Simulation summary

| compound | space group | system | method | result |
|---|---|---|---|---|
| orthorhombic BaMg2O3 (barium magnesium oxide) | Immm, #71 | -0.75% (010) biaxial strain | GGA-PBEsol | longest distance from Mg to its first shell of neighbours 2.116 Å; strain normal to the (010) plane 0.548 % |
| orthorhombic MgZnO2 (magnesium zinc oxide) | Pmmn, #59 | - | r²SCAN | longest distance from Mg to its first shell of neighbours 2.116 Å |
| monoclinic CaMg3Se4 (calcium magnesium selenide) | Cm, #8 | [010] axis strained uniaxially by -1.2% | r²SCAN | longest distance from Mg to its first shell of neighbours 2.659 Å; mean transverse strain 0.427 % |
| MgSiO3 post-perovskite | - | [010] axis strained uniaxially by -1% | r²SCAN | longest distance from Mg to its first shell of neighbours 2.281 Å; mean transverse strain 0.131 % |